Simulation summary

- FeScO₃ (R32), lattice parameters set to FeGaO₃ values: PBEsol compression modulus 249 GPa